Calculated properties

According to r2SCAN with HSE06 band edges, a substitutional O impurity at the Te site in arsenopyrite-type RuSbTe (P21/c, #14) (in the growth environment that most promotes this defect) (remark: further charges may be stable) has a defect formation energy at the valence band maximum (q = +4) of 2.90 eV, a defect formation energy at the valence band maximum (q = +3) of 2.50 eV, a defect formation energy at the valence band maximum (q = +2) of 2.21 eV, a defect formation energy at the valence band maximum (q = +1) of 2.34 eV, a defect formation energy at the valence band maximum (q = 0) of 2.77 eV and a defect formation energy at the valence band maximum (q = -2) of 4.43 eV. According to r2SCAN+rVV10 with HSE06 band edges, a vacant Se site in InCd2AgSe4 (I-42m, #121) (in the growth environment that most promotes this defect) (remark: further charges may be stable) has a defect formation energy at the valence band maximum (q = +2) of 1.11 eV and a defect formation energy at the valence band maximum (q = 0) of 2.06 eV. According to r2SCAN with HSE06 band edges, P on S's site in CuBS2 (I-42d) (in the growth that favours it most) has a defect formation energy at the valence band maximum (q = +1) of 2.01 eV, a defect formation energy at the valence band maximum (q = 0) of 1.03 eV and a defect formation energy at the valence band maximum (q = -1) of 2.18 eV. At the r2SCAN with HSE06 band edges level, interstitial Li in alpha-Ga2O3 (R-3c) (in the growth that favours it most) shows a defect formation energy at the valence band maximum (q = +1) of -1.55 eV and a defect formation energy at the valence band maximum (q = 0) of 3.06 eV.